1. Cd5STe4 in I-4m2: HSE06 calculated largest gap near EF 1.420 eV, calculated E_LUMO − E_HOMO 1.420 eV
2. SrMg2Zn2In2 in R-3m, neutral Sr vacancy, 49-atom cell: r2SCAN mean outward relaxation of the nearest neighbours around the defect -0.015 Å, maximum displacement of a host atom from its unrelaxed position 0.120 Å